Computed values

DFT (PBEsol) run on monoclinic Al2O3 (010) (space group #14), 12.0 Å film finished: surface formation energy = 1.3 J/m2; vs measured: Al2O3 (phase not stated): mean surface energy = 0.905 J/m² (polycrystal)
vdW-DF-cx run on Mg2Ga (space group P31c), Ge substituting for Ga (9-fold site), 1 in 18 (remark: doubtful: it includes the strain energy of another functional's geometry) finished: substitution energy = -0.2 eV
r2SCAN meta-GGA run on UNi4Pt (space group R3m) finished: isotropic aggregate V_S = 2.442 km/s, elastic Debye temperature θ_D = 340.7 K
HISS run on tetragonal Ba2Sr2Pd (space group #123), neutral missing Pd atom, 30-atom cell finished: density of electronic states g(E) within roughly 0.4 eV on either side of the Fermi level = 0.750 states/eV per atom
DFT (PBEsol) run on Mn2Fe5Al (space group I4/mmm), (100) surface, 7.7 Å film finished: surface formation energy = 2.9 J/m2
r2SCAN meta-GGA run on MnCo2 (space group Cmcm) finished: heat of formation = 0.4 eV atom⁻¹
MACE-MPA-0 (machine-learned potential) run on orthorhombic Mg14YSn (space group #38), Ag-on-Mg substitution (site 4 of 7), 1 in 42 finished: substitution energy = -0.3 eV
vdW-DF3-opt2 run on tetragonal RhPd2In4 (space group #139), neutral missing Rh atom, 28-atom cell finished: density of electronic states g(E) within roughly 0.4 eV on either side of the Fermi level = 0.456 states/eV per atom
HSE06 hybrid DFT run on Mg4In3Ga2, (110) thin film, about 8 Å thick (on the ordered crystal's own axes) (remark: doubtful: this k-mesh is coarse for a metal) finished: work function Φ = 4.1 eV
DFT (PBEsol) run on monoclinic Na2CdSiSe2S2 (space group #5) finished: energy of mixing ΔE_mix (reference states: Na2CdSiSe4 and Na2CdSiS4, both in space group I-42m) = 2.642 meV atom⁻¹, harmonic mean of the directional hole effective masses = 0.775 mₑ
M06-2X run on Ru2Ge3 (space group P-4c2), Mo substituting for Ge (5-fold site), 8.33% Mo finished: calculated width of the largest electronic gap close to E_F = 2.207 eV, calculated energy gap between occupied and unoccupied states = 2.207 eV, total spin magnetic moment of the cell = 2 μB, maximum site-projected spin moment = 1.546 μB; vs measured: undoped Ru2Ge3 (tetragonal (high-temperature), P-4c2): band gap = 0.34 eV (high-temperature phase, from resistivity, resistivity vs temperature)
r2SCAN meta-GGA run on rhombohedral MgMn2F6 (0001) (space group #148), 10.1 Å film finished: surface formation energy = 0.1 J/m2
HSE12s run on orthorhombic CsO (110) (space group #64), 15.9 Å film finished: calculated band gap E_g = 2.1 eV
SCAN+rVV10 run on orthorhombic Nb2Ir2GaBi (space group #43), Fe-on-Ir substitution, 1 in 8 (remark: doubtful: it includes the strain energy of another functional's geometry) finished: substitution energy = 1.9 eV
DFT-LDA run on In8P4As3Sb (space group Cm), Cd substituting for In (site 7 of 8), 1 in 16 (remark: doubtful: it includes the strain energy of another functional's geometry) finished: substitution energy = 0.7 eV
DFT-LDA run on orthorhombic WPt (space group #38), Pd-on-Pt substitution (next to 4 Pt and 8 W), 1 in 18 (remark: doubtful: it includes the strain energy of another functional's geometry) finished: substitution energy = 0.5 eV
r2SCAN+SOC run on orthorhombic SrZnGa2 (001) (space group #63), 6.7 Å film finished: work function Φ = 2.5 eV
EAM (force field) run on rhombohedral CoNiAl6 (11-20) (space group #160), 4.1 Å film finished: surface formation energy = 1.3 J/m2
DD-PBE0 run on monoclinic WAlO4 (space group #12), Au-on-W substitution, 1 in 6 finished: calculated energy gap between occupied and unoccupied states = 1.937 eV, total spin magnetic moment of the cell = 1 μB, maximum site-projected spin moment = 0.502 μB
r2SCAN meta-GGA run on Cs2TeCl4Br2 (space group I4/mmm), (100) surface, 15.1 Å film finished: ionization potential = 6.5 eV
rVV10 run on monoclinic In6TeS2Se3 (space group #8), 2D form, 2 layers finished: harmonic mean of the directional hole effective masses = 5.584 mₑ
HSE06 hybrid DFT run on rhombohedral Sc4Au3Ge (space group #166), neutral missing Au atom (next to 3 Au, 3 Ge and 8 Sc), 32-atom cell finished: density of electronic states g(E) within roughly 0.4 eV on either side of the Fermi level = 0.437 states/eV per atom
HSE06 hybrid DFT run on BaNb7O9 (space group P4/mmm), Cl substituting for O (site 1 of 4), 1 in 18 finished: substitution energy = 3.2 eV
r2SCAN meta-GGA run on monoclinic Ti2CoCu3Al2 (space group #6) finished: density of electronic states g(E) within roughly 0.4 eV on either side of the Fermi level = 0.642 states/eV per atom